Calculated properties

| Crystal | Symmetry | Functional | Bulk modulus [GPa] |
|---|---|---|---|
| Y2LuO2Se2Br | I4mm | DFT-r2SCAN | 69 |
| AlNi2Ho2 | Immm | DFT-r2SCAN | 100 |
| Al4Ta2C5 | R-3m | DFT-r2SCAN | 223 |
| Ti2Si | P63/mmc | DFT-r2SCAN | 148 |
| BiCaLi | Pnma | DFT-r2SCAN | 34 |
| BaSi2O5 (barium disilicate) | Cmce | DFT-r2SCAN | 121 |
| Cd3Ag3Y2 | R3m | r2SCAN+rVV10 | 81 |
| Nb3C2 | Immm | DFT-r2SCAN | 234 |